Computed values

Task: estimate the rMS-RPBEl result for trigonal CaLa2Te3 (P-3m1, No. 164).
Answer: DOS within ~0.2 eV of EF 0.451 states/eV per atom